Simulation summary

| compound | space group | system | theory | remark | result |
|---|---|---|---|---|---|
| trigonal In3 La3 Rh2 | P31m | In_{i}⁰ center, 24-atom supercell, referenced to the pure elements | r2SCAN+D3(BJ) | - | defect formation enthalpy ΔHf -0.58 eV |
| monoclinic Fe1 S6 Ta2 | Cm | - | vdW-DF-cx | - | average volume per atom 17.9 Å³ per atom |
| tetragonal Pt1 Rh2(100) surface | I4/mmm | 9.5 Å thick film | v2-sregTM | - | E_vac − EF 4.85 eV |
| monoclinic Co1 Si1(100) surface | P2_1/c | 7.6 Å thick film | MACE-MPA-0 (machine-learned potential) | - | surface energy 2.04 J/m² |
| hexagonal PdTe(10-10) surface | - | 7.2 Å thick film | DFT-HSE06 | doubtful: it includes the strain energy of another functional's geometry | surface energy 0.34 J/m² |
| trigonal Ge1 Hg1 Te1 | P3m1 | - | DFT (LDA) | doubtful: it includes the strain energy of another functional's geometry | formation energy from the elements 0.00 eV atom⁻¹ |
| orthorhombic Co1 Ni1 Si2 | Pmc2_1 | - | DFT-PBEsol | - | calculated band gap 0.00 eV |
| rhombohedral Bi1 Cu1 In4 Se8 | R3m | V_{Se}⁰ center (next to 1 Cu and 3 In), calculated in a cell of 28 atoms | DFT-HSE06 | - | calculated largest spacing between adjacent energy levels near the Fermi level 0.870 eV; calculated E_gap (HOMO-LUMO) 0.870 eV |